Simulation summary

DFT-PBEsol gives a lead dopant on a gallium site (site 2 of 2) in monoclinic AlGa3As2Sb2 [C2, No. 5] (site fraction 1/12) (remark: doubtful) a substitution energy of 1.31 eV. DFT (LDA) gives an aluminum dopant on a germanium site (site 2 of 3) in monoclinic scandium digermanide [C2/c, No. 15] (site fraction 1/32) (remark: doubtful: it includes the strain energy of another functional's geometry) a substitution energy of 0.10 eV. PBEsol+D3(BJ) gives a tin dopant on an indium site in tetragonal InAlBi2 intermetallic [I-42d, No. 122] (site fraction 1/8) (remark: doubtful: it includes the strain energy of another functional's geometry) a substitution energy of 0.35 eV. DFT-r2SCAN predicts that P substituting for S in HgGe2S2 [R-3m] (1 in 14) has a substitution energy of 0.47 eV. DFT-r2SCAN predicts that a bismuth dopant on a tungsten site in orthorhombic W2MoReS8 (tungsten molybdenum rhenium sulfide) [Imm2, No. 44] (site fraction 1/4) (remark: doubtful: it includes the strain energy of another functional's geometry) has a substitution energy of 6.04 eV. DFT-HSE06 gives a selenium dopant on a sulfur site (site 2 of 3) in monoclinic Sc5GeS5 [C2/m, No. 12] (site fraction 1/20) a substitution energy of 0.46 eV. DFT-r2SCAN gives a magnesium dopant on a bismuth site in orthorhombic BiGaO3 (bismuth gallium oxide) [Pmc21, No. 26] (site fraction 1/6) a substitution energy of -1.21 eV. DFT-PBEsol gives a nitrogen dopant on a carbon site in hexagonal AuHf4C2S [P-6m2, No. 187] (site fraction 1/8) a substitution energy of -1.56 eV. optB86b-vdW gives a gallium dopant on a silicon site in tetragonal Mo2CeCSi2 [P4/mmm, No. 123] (site fraction 1/8) (remark: doubtful: it includes the strain energy of another functional's geometry) a substitution energy of 0.38 eV. DFT (LDA) predicts that a titanium dopant on a tin site in ilmenite-type zinc tin trioxide (site fraction 1/8) (remark: doubtful: it includes the strain energy of another functional's geometry) has a substitution energy of -4.59 eV. r2SCAN+rVV10 predicts that a manganese dopant on a nickel site in tetragonal Ti4NiCu intermetallic [P4/mmm, No. 123] (site fraction 1/4) has a substitution energy of 0.67 eV. MACE-MPA-0 (machine-learned potential) predicts that Zn substituting for Cd (site 3 of 3) in MgCd5Te6 [P2] (1 in 10) has a substitution energy of 0.07 eV. DFT-r2SCAN gives a lead dopant on a thallium site (12-fold site) in monoclinic AgTl3Te2 (silver thallium telluride) [P21/c, No. 14] (site fraction 1/12) a substitution energy of 0.81 eV. DFT-PBEsol gives Zn substituting for Ta in B-Ta2O5 [C2/c] (1 in 12) a substitution energy of 11.34 eV. WC gives Si substituting for P (site 3 of 3) in B5P3AsSb [R3m] (1 in 12) (remark: doubtful: it includes the strain energy of another functional's geometry) a substitution energy of 1.08 eV. PET-OMAD-S (machine-learned potential) gives a zirconium dopant on an yttrium site (14-fold site) in tetragonal Y5Zn2Bi intermetallic [I4/mcm, No. 140] (site fraction 1/20) a substitution energy of 0.55 eV. DFT (LDA) predicts that a selenium dopant on a sulfur site (next to 4 Zn) in trigonal Zn5MgS3Te3 [P3m1, No. 156] (site fraction 1/9) (remark: doubtful: it includes the strain energy of another functional's geometry) has a substitution energy of 0.27 eV. DFT-HSE06 predicts that a hafnium dopant on a niobium site in tetragonal Nb2Ge (niobium germanide) [I4/mcm, No. 140] (site fraction 1/16) has a substitution energy of -0.38 eV. TM gives a substitutional molybdenum atom in platinum (site fraction 1/27) (remark: doubtful: it includes the strain energy of another functional's geometry) a substitution energy of -1.56 eV. SOGGA11 gives a bismuth dopant on an antimony site in tetragonal Au7AgIn2Sb2 (gold silver indium antimonide) [I4/mmm, No. 139] (site fraction 1/4) a substitution energy of 0.09 eV. DFT-HSE06 predicts that a tin dopant on a germanium site in orthorhombic copper germanium sulphide [Cmc21, No. 36] (site fraction 1/6) has a substitution energy of 0.09 eV. PET-OMat-S (machine-learned potential) gives a copper dopant on a nickel site in tetragonal RhNiP (rhodium nickel phosphide) [P4/nmm, No. 129] (site fraction 1/8) a substitution energy of 1.04 eV. MS-B86bl predicts that a cadmium dopant on an iron site in L12 Fe3Ge (site fraction 1/24) (remark: doubtful: it includes the strain energy of another functional's geometry) has a substitution energy of 2.34 eV. DFT-PBEsol gives Ag substituting for Cu (next to 2 Al, 8 Cu and 2 Ni) in NiCu6Al [P4/mmm] (1 in 24) a substitution energy of 0.54 eV.